{"formula": "La₃Co₂Al₃", "sg": "C2/m, monoclinic", "xc": "r2SCAN", "volume per atom [Å³ per atom]": 22.3}